DFT (r2SCAN) gives MgFe2P2 (space group I4/mmm) a highest Γ-point phonon frequency without LO–TO splitting of 407 cm-1, a frequency of the lowest-lying optical mode of 188 cm-1 and an RMS phonon frequency of 290 cm-1.

DD-r2SCANH with spin-orbit coupling gives CaGa2SiO6 (space group P-1) an energy by which the lowest direct gap exceeds the band gap with the DD-r2SCANH functional of 0.13 eV.